Computed values

| crystal | case | method | remark | ²⁷Al Fermi contact coupling A_iso [MHz] | ²⁷Al anisotropic hyperfine constant b (A∥ = a + 2b) [MHz] |
|---|---|---|---|---|---|
| wurtzite AlN | Sr-for-Al substitution (Sr_{Al}), charge +1, spin 1, about Cs symmetry, nucleus: Al with 4 N at 1.85 to 1.90 Å, 1.9 Å from the atom with the most spin, mean of 4 alike | HSE06 | the isotropic part lacks core polarization | -13.2 | 0.39 |